DFT-PBE gives Si3Ge3N8 in Pm a d_min(Si–first shell) of 1.729 Å and a distance from Si to its farthest first-shell neighbor of 1.781 Å.
MACE-MPA-0 (machine-learned potential) gives GaSc2Y2N5 in R3m a lowest optical phonon frequency at Γ (imaginary shown as negative) of 70.52 cm-1.
PBE+D3(BJ) gives Na2ClBr in R-3m (+2% biaxial strain in the (10-10) plane) a calculated bandgap energy of 4.27 eV.
DFT (LDA) gives LiGa2As2 in Cmmm (remark: doubtful) a density of states within about 0.2 eV of the Fermi energy of 0.416 states/eV per atom.
DFT (LDA) gives SnCdO2 in P4mm a ΔHf of -1.29 eV atom⁻¹.
DFT (LDA) gives Ti2CaBaO6 in P4/mmm an a of 3.882 Å, a cell length c of 7.743 Å, a volumetric mass density of 5.253 g cm⁻³ and a ⟨dNN⟩ of 2.080 Å.
PBE+D3(BJ) predicts that NbFeAs2Cl2 in P-6m2 (FM spin arrangement) has a calculated bandgap energy of 0.00 eV.
DFT-PBE gives PbGe3Se4 in Cm a calculated bandgap energy of 0.35 eV.
DFT-PBE gives TlMnNi2 in Fm-3m a bulk modulus B0 of 126 GPa.
DFT-PBE gives NbMoN2 in P-6m2 a volumetric mass density of 8.677 g cm⁻³, a ⟨dNN⟩ of 2.183 Å, an a of 2.955 Å, a cell length c of 5.490 Å and a ⟨d⟩ from the Mo site to its 6 NNs of 2.176 Å.
DFT-PBE predicts that InGaO3 in R-3c (remark: doubtful) has a harmonic average of the effective mass of holes over crystal directions of 1.352 m0.
DFT (LDA) gives NbTaAu2S6 in Pmc2_1 (remark: doubtful: it includes the strain energy of another functional's geometry) a ΔHf of -0.66 eV atom⁻¹.
RPBE+D3+U predicts that AgHoSe2 in I4_1/amd has a calculated bandgap energy of 0.00 eV.
DFT-r2SCAN predicts that AgCuAl in P3m1 (at 3 GPa) (remark: without LO-TO splitting) has a highest-frequency Γ mode without LO–TO splitting of 306 cm-1.
DFT-PBEsol predicts that AgCu2Sn in Pmm2 (-0.75% uniaxial strain along [001]) has an atomic volume of 15.4 Å³/atom.
DFT-PBE gives Tb6Co2In in Immm a ΔHf of -0.26 eV atom⁻¹.
DFT (LDA) gives TiSiO4 in Cmmm an atomic volume of 8.9 Å³/atom.
PW91 predicts that CdPbF4 in P4/mmm has a harmonic average of the effective mass of holes over crystal directions of 2.386 m0.
WC predicts that Mo5B2Si in I4/mcm has a density of states within about 0.4 eV of the Fermi energy of 0.642 states/eV per atom.
DFT-PBE predicts that MnP-type vanadium monoarsenide in Pnma ((010) plane strained biaxially by +3%, remaining dimensions unchanged) has a ⟨dNN⟩ of 2.475 Å, a d_min(V–first shell) of 2.475 Å and a distance from V to its farthest first-shell neighbor of 3.141 Å.
DFT-PBE gives Hg4ScY3 in Im-3m a bulk modulus B0 of 67 GPa.
DFT-PBEsol predicts that a nanosheet of tantalum(IV) telluride has a density of states within about 0.2 eV of the Fermi energy of 0.986 states/eV per atom and an in-plane ⟨Y2D⟩ of 63.73 N/m.
DFT-PBEsol predicts that GaIn3O6 in R3 ((10-10) plane strained biaxially by +1.6%, remaining dimensions unchanged) has a me* of 0.15 m0.
DFT-PBE gives Pt3PdSi4 in Pm a density of states within about 0.2 eV of the Fermi energy of 0.244 states/eV per atom.